Calculated properties

| Crystal | Case | Theory | Remark | ¹⁷O QCC (C_Q) [MHz] | Electric-field-gradient (EFG) asymmetry η |
|---|---|---|---|---|---|
| InGaZnO4 in a low-density amorphous state at 5.53 g/cm³ | O atom (bonded to 1 Ga and 2 Zn; 3.39 Å from the defect) at interstitial H (charge -1; as H on metal; nearest metals Ga at 1.5 Å, Ga at 2.5 Å, Zn at 2.8 Å, Ga at 3.3 Å and Ga at 3.4 Å) | r2SCAN | such values missed their lab check; a learned potential made the glass; usually not the lowest form at this charge; includes a lasting rearrangement of the glass | 4.83 | 0.24 |